At the HSE06+D3 level, LiYbW₂O₈ (P2/c) shows a formation energy per atom of -2.5 eV per atom.
According to BEEF-vdW, with its ensemble's spread, GdPd (Cmcm) has a formation energy per atom of -0.9 eV per atom. Measurements on it find a formation enthalpy of -165 kJ/mol (298 K, high temperature calorimetry).
At the MS2 level, NiSO₄·H₂O (C2/c) shows a formation energy per atom of -1.2 eV per atom.
According to PBE, tetragonal barium titanate has a formation energy per atom of -3.1 eV per atom. As measured, it has a formation enthalpy of -1659.8 kJ/mol (298 K).